Simulation summary

r²SCAN+rVV10 gives the (010) surface of Mg2HgTe3 (Cc) an ionization potential of 5.86 eV. r²SCAN predicts that hexagonal Mo₂Ni₃P (P6₃/mmc, no. 194) (remark: the magnetic order is undecided) has a largest atomic moment of 0.39 μB, a magnetisation of 0.21 T, a size of the spin polarisation at Fermi level of 34 % and a lead of parallel spins over the best other order of 1 meV per magnetic atom. r²SCAN predicts that a (11-20) slab of trigonal TiIr₃Al₂ (P-3m1, no. 164) has a surface energy of 1.70 J/m2. r²SCAN predicts that rhombohedral KLaSe₂ (R-3m, no. 166) has a bulk modulus of 35 GPa. HSE predicts that Sr6Fe(CN2)2N3 (P21212) has a calculated least direct gap of 1.68 eV. harmonic phonons (r²SCAN, with PBEsol+U's Born charges) gives cubic perovskite thallium manganese fluoride (element: Tl) a lowest optical phonon at Γ (negative if imaginary) by r2SCAN of 59 cm⁻¹, a highest phonon at Γ without the LO shift by r2SCAN of 373 cm⁻¹, a lowest phonon among the waves that double the cell (negative if imaginary) by r2SCAN of 37 cm⁻¹, a most imaginary phonon (negative, or 0 if there is none) by r2SCAN of 0 cm⁻¹, a top of the phonon spectrum by r2SCAN of 472 cm⁻¹ and a mean phonon frequency by r2SCAN of 176 cm⁻¹. r²SCAN gives a (10-10) slab of trigonal TiVInC (P-3m1, no. 164) a work function of 4.13 eV. HSE gives LiC2O2 (C2/m) a calculated least direct gap of 4.03 eV. Boltzmann equation in r²SCAN, with Li's mass set to 63.5 gives wurtz-kesterite Li₂ZnSnS₄ (temperature: 300, mass of: Li, mass: 63.5) a share of the lattice thermal conductivity that is tunnelling between modes at 300 K by the Boltzmann equation in r2SCAN, with one element's mass changed of 2.81 %, a share of the heat-carrying phonons' scattering that is by four-phonon collisions at 300 K by the Boltzmann equation in r2SCAN, with one element's mass changed of 12.8 %, a free path beyond which half of the heat is carried at 300 K by the Boltzmann equation in r2SCAN, with one element's mass changed of 155.7 nm, a lattice thermal conductivity along a at 300 K by the Boltzmann equation in r2SCAN, with one element's mass changed of 6.85 W/(m K), a lattice thermal conductivity along b at 300 K by the Boltzmann equation in r2SCAN, with one element's mass changed of 6.48 W/(m K) and a lattice thermal conductivity along c at 300 K by the Boltzmann equation in r2SCAN, with one element's mass changed of 6.31 W/(m K). r²SCAN+rVV10 predicts that a (221) slab of monoclinic AgGaSeS (Cc, no. 9) has a surface energy of 0.57 J/m2. r²SCAN predicts that orthorhombic Ca₃Mg₂Zn₉ (Immm, no. 71) has a formation energy of -0.26 eV/atom. HSE predicts that Na2PO3 (C2/m) has a calculated least direct gap of 6.43 eV, a density of 2.55 g/cm³ and an energy above competing phases of 37 meV/atom. r²SCAN predicts that tetragonal Zr₂PdSb₃ (P-4m2, no. 115) has a density of 8.04 g/cm³, an energy above competing phases of 87 meV/atom, a cohesive energy of 4.52 eV/atom and a states at Fermi level of 0.45 per eV per atom. r²SCAN predicts that AgMg2InSe4 (Cm) has a lattice thermal conductivity in its best direction at 300 K by the Boltzmann equation in r2SCAN of 1.69 W/(m K). r²SCAN predicts that a (10-14) slab of rhombohedral Mg₂InSbO₆ (R3, no. 146) (remark: may be polar) has a surface energy of 1.67 J/m2. HSE predicts that Mg4VO5 (C2/m) (temperature: 300) has a share of the heat-carrying phonons' scattering that is by four-phonon collisions at 300 K by the Boltzmann equation in HSE06 of 6.4 % and a free path beyond which half of the heat is carried at 300 K by the Boltzmann equation in HSE06 of 47.2 nm.